First-principles data

Task: estimate the r2SCAN+rVV10 result for Rb3DyO3 (space group C2/m).
Answer: volume 23.3 Å³ per atom

Q: What does r2SCAN+rVV10 give for NaLa(CO3)2 (space group Pmc21)?
A: The bulk modulus is 50 GPa.

Q: What does r2SCAN give for Ca3Zr2O7 (space group Cmcm)?
A: The volume is 13.7 Å³ per atom.

Task: estimate the PBEsol+DMFT at 600 K with a fixed double counting, paramagnetic result for ScNiP (space group Pnma).
Answer: paramagnet's gap by DMFT 0.0 eV, mass enhancement by DMFT 1.12, electronic heat capacity coefficient γ by DMFT, per formula unit 0.4 mJ/(mol K²), largest instantaneous local moment along one axis by DMFT 0.98 μB and paramagnet's largest lasting local moment along one axis by DMFT 0.00 μB

Q: What does r2SCAN+rVV10 give for GaGeTe (space group R-3m)?
A: The magnetic moment is 0.00 μB per atom.

Task: estimate the HSE06 result for Li4BeF6 (space group Cc).
Answer: calculated least direct gap 10.30 eV

Task: estimate the r2SCAN result for BaNiIr2 (space group R3m).
Answer: volume 22.6 Å³ per atom

Q: What does r2SCAN give for GdZnGa (10-13) (space group P63/mmc)?
A: The surface energy is 1.24 J/m².